Calculated properties

TaPd2 [Immm] (-1.5% biaxial strain parallel to (100)) was studied in SevenNet-l3i5 (machine-learned potential), where its E_strain equals 4.243 meV per atom and its ⟨σ∥⟩ (tension positive) equals -2.774 GPa.